Calculated properties

With r2SCAN, we obtain for Fe5Zn2Si [Cmmm] (remark: not the ground state) a density of states within about 0.4 eV of the Fermi level of 0.514 states/eV per atom, a spin polarisation near the Fermi level of -11.96 % and a largest spin moment on one atom of 2.527 μB. Calculations on the magnesium cadmium zinc telluride MgCd₂Zn₃Te₆ [P3m1, No. 156] with r2SCAN+D3(BJ) (remark: doubtful: it includes the strain energy of another functional's geometry) yield an energy of formation of -0.6 eV/atom.